Calculations on a Vac_{Sn}^0 center in HoPdSn [P-62m, #189] with DFT-r2SCAN (remark: 4f moments left out) yield a change in total cell magnetization due to one vacancy of 0.00 Bohr magnetons.
With r²SCAN+rVV10, we obtain for a neutral Ga vacancy in La3GaSe2 [Immm] a change in total cell magnetization due to one vacancy of 0.00 Bohr magnetons.
With r²SCAN+rVV10, we obtain for a Vac_{Si}^0 center in MgSiF6 [R-3, #148] a change in total cell magnetization due to one vacancy of 2 Bohr magnetons.
Calculations on a Vac_{Ni}^0 center in HfNiSn half-Heusler with DFT-r2SCAN yield a change in total cell magnetization due to one vacancy of 0.00 Bohr magnetons.
Calculations on a Vac_{Zn}^0 center in CaZn2As2 [P-3m1, #164] with r²SCAN+rVV10 yield a change in total cell magnetization due to one vacancy of 0.00 Bohr magnetons.
With DFT-r2SCAN, we obtain for a Vac_{Sc}^0 center in AgSc5S8 [F-43m, #216] a change in total cell magnetization due to one vacancy of 0.00 Bohr magnetons.
Calculations on a Vac_{O}^0 center in KLaPdO3 [C2/m, #12] with DFT-r2SCAN yield a change in total cell magnetization due to one vacancy of 0.00 Bohr magnetons.
With DFT-r2SCAN, we obtain for a neutral Se vacancy in CuGeAsSe [R3m] a change in total cell magnetization due to one vacancy of 0.00 Bohr magnetons.
With DFT-r2SCAN, we obtain for a Vac_{O}^0 center in two-layer pseudowollastonite (CaSiO3) a change in total cell magnetization due to one vacancy of 0.00 Bohr magnetons.
With DFT-HSE06, we obtain for a Vac_{O}^0 center in CaY2Ge4O12 [Cmme, #67] a change in total cell magnetization due to one vacancy of 0.00 Bohr magnetons.
Calculations on a Vac_{O}^0 center in Sr6ScAl(BO3)6 [R-3, #148] with DFT-r2SCAN yield a change in total cell magnetization due to one vacancy of 0.00 Bohr magnetons.
Calculations on a neutral Se vacancy in RhAsSe [P213] with r²SCAN+rVV10 yield a change in total cell magnetization due to one vacancy of 0.00 Bohr magnetons.
With r²SCAN+U+rVV10, we obtain for a neutral Mn vacancy in α-MnS [Fm-3m] a change in total cell magnetization due to one vacancy of 3.04 Bohr magnetons.
With r²SCAN+rVV10, we obtain for a Vac_{Zr}^0 center in FeZrCl6 [P-31c, #163] a change in total cell magnetization due to one vacancy of 2.99 Bohr magnetons.
Calculations on a Vac_{Sc}^0 center in Sc4AgZn3 [R-3m, #166] with DFT-r2SCAN yield a change in total cell magnetization due to one vacancy of 0.00 Bohr magnetons.
With DFT-r2SCAN, we obtain for a Vac_{S}^0 center in Ag2CdGeS4 [Pna2_1, #33] a change in total cell magnetization due to one vacancy of 0.00 Bohr magnetons.
Calculations on a Vac_{In}^0 center in Heusler LiAg2In with DFT-r2SCAN yield a change in total cell magnetization due to one vacancy of 0.00 Bohr magnetons.
Calculations on a neutral Te vacancy in Pb3SnTe4 [Pm-3m] with r²SCAN+rVV10 yield a change in total cell magnetization due to one vacancy of 0.00 Bohr magnetons.
With r²SCAN+rVV10, we obtain for a Vac_{Bi}^0 center in BiSb2 [P-3m1, #164] a change in total cell magnetization due to one vacancy of 0.00 Bohr magnetons.
Calculations on a neutral Te vacancy in Al2GeTe [I-42d] with r²SCAN+rVV10 yield a change in total cell magnetization due to one vacancy of 0.00 Bohr magnetons.
With DFT-r2SCAN, we obtain for a neutral O vacancy in SrHfO3 [Pnma] a change in total cell magnetization due to one vacancy of 0.00 Bohr magnetons.
Calculations on a Vac_{Co}^0 center in Mn3Co4Ge [Im-3m, #229] with DFT-r2SCAN yield a change in total cell magnetization due to one vacancy of -0.53 Bohr magnetons.
Calculations on a neutral Mn vacancy in L10 MnPd [P4/mmm] with DFT-r2SCAN yield a change in total cell magnetization due to one vacancy of 4.94 Bohr magnetons.
Calculations on a Vac_{Cu}^0 center in Cu2MgSiTe4 [I-42m, #121] with r²SCAN+rVV10 yield a change in total cell magnetization due to one vacancy of 0.00 Bohr magnetons.
With DFT-r2SCAN, we obtain for a Vac_{N}^0 center in In2Ti5N3 [R-3m, #166] a change in total cell magnetization due to one vacancy of 0.00 Bohr magnetons.
With r²SCAN+rVV10, we obtain for a Vac_{K}^0 center in K3SbTe3 [P2_13, #198] a change in total cell magnetization due to one vacancy of 0.91 Bohr magnetons.
Calculations on a Vac_{Co}^0 center in Co2Al5 [P6_3/mmc, #194] with DFT-r2SCAN yield a change in total cell magnetization due to one vacancy of 0.00 Bohr magnetons.
Calculations on a Vac_{O}^0 center in SrZrTeO6 [P312, #149] with DFT-r2SCAN yield a change in total cell magnetization due to one vacancy of 0.00 Bohr magnetons.
With DFT-r2SCAN, we obtain for a Vac_{In}^0 center in Sc3InS6 [R3, #146] a change in total cell magnetization due to one vacancy of 0.99 Bohr magnetons.
With DFT-r2SCAN, we obtain for a Vac_{Y}^0 center in Y5Sb3 [P6_3/mcm, #193] a change in total cell magnetization due to one vacancy of -1.23 Bohr magnetons.
With DFT-r2SCAN, we obtain for a Vac_{Ga}^0 center in Y2PdGa [Pmma, #51] a change in total cell magnetization due to one vacancy of 0.16 Bohr magnetons.
Calculations on a neutral Nb vacancy in NbBO4 [I41/amd] with DFT-r2SCAN yield a change in total cell magnetization due to one vacancy of 1 Bohr magnetons.